Calculated properties

At the LAK on r²SCAN geometries level, an O atom (bonded to 3 In and 1 Zn; 2.65 Å from the defect) at an O vacancy holding one H (charge +1; as H on metal; the missing O was bonded to 2 In and 2 Zn; nearest metals In at 2.2 Å, Zn at 2.3 Å, Zn at 3.2 Å, In at 3.3 Å and Ga at 3.5 Å) in amorphous InGaZnO4 of low density (5.24 g/cm³) (remark: such values missed their lab check; a learned potential made the glass; includes a lasting rearrangement of the glass; the sign means little, as η is near 1) shows a nuclear quadrupole coupling constant C_Q of ¹⁷O of 1.57 MHz.